Calculated properties

- Fe7Co (I4/mmm): SevenNet-0 (machine-learned potential) C44 97.22 GPa, ν (Hill average) 0.291, isotropic aggregate V_P 4.356 km/s, v_t (polycrystal) 2.365 km/s, θ_D^el 349.1 K
- Cs2SiCl5Br (I4mm): PET-MAD-S 1.6 (machine-learned potential) C44 8.22 GPa, ν (Hill average) 0.258, isotropic aggregate V_P 2.457 km/s, v_t (polycrystal) 1.403 km/s, θ_D^el 147.8 K
- TiMnFe2Ir2Al2 (P-4m2): SevenNet-l3i5 (machine-learned potential) C44 107.0 GPa, ν (Hill average) 0.360, isotropic aggregate V_P 5.738 km/s, v_t (polycrystal) 2.686 km/s, θ_D^el 382.7 K
- AlB6N7 (R3): PET-OMat-S (machine-learned potential) C44 17.46 GPa, ν (Hill average) 0.251